First-principles data

## NaCmF4 in P3
r2SCAN results
VBM offset between the two spin channels: 0.05 eV
opposite-spin CBM relative to the overall CBM: 0.09 eV

## ZrVCo4 intermetallic in F-43m
r2SCAN results
ΔH_f: -0.1 eV atom⁻¹

## Sr2As6O11 in P1
HSE06 results
calculated band gap E_g: 4.3 eV

## ScAgAlSn intermetallic in Pmmm
r2SCAN results
44 component of the elastic stiffness tensor in Voigt notation: 56.4 GPa
55 component of the elastic stiffness tensor in Voigt notation: 47.1 GPa
66 component of the elastic stiffness tensor in Voigt notation: 52.1 GPa

## Au2V4CN in P-3m1
r2SCAN results
incompressibility: 193 GPa

## Sc3PdPt2 intermetallic in P4/mmm
r2SCAN results
real part of the dielectric function at 633 nm: -5.5
imaginary part of the dielectric function at 633 nm: 6.3

## Na2LiBiBr6 (sodium lithium bismuth bromide) in R3
r2SCAN+rVV10 results
m_h* (ab plane): 2.8 m₀
effective hole mass along the crystallographic c axis: 35 m₀

## Rb2CdSe2O6 in R-3m
r2SCAN + spin-orbit coupling results
VB spin splitting: 0.00 meV
linear-in-k valence-band spin-splitting parameter: 0.00 eV Å
spin splitting of the conduction band: 0.00 meV
spin-splitting coefficient α_CB: 0.00 eV Å

## C10H14N2O2S in P-1
r2SCAN+rVV10 results
mean Bader atomic volume of carbon: 10.6 Å^3
mean Bader atomic volume of hydrogen: 6.4 Å^3
mean Bader atomic volume of oxygen: 18.1 Å^3
mean Bader atomic volume of nitrogen: 13.7 Å^3
mean Bader atomic volume of sulfur: 5.7 Å^3

## V6RhSn intermetallic in Pm-3
r2SCAN results
average Bader charge of V: 0.53 e
average Bader charge of Rh: -1.93 e
average Bader charge of Sn: -1.26 e

## HgZn2In2Cl6 (mercury zinc indium chloride) in P-1
r2SCAN+rVV10 results
energy above hull (E_hull): 40 meV atom⁻¹
E_coh: 2.68 eV atom⁻¹
ρ: 4.39 g cm⁻³
ΔH_f (incl. SOC): -1.097 eV atom⁻¹

## Tl2SeS4 in C2/m
r2SCAN+rVV10 results
conduction-band effective mass: 0.32 m₀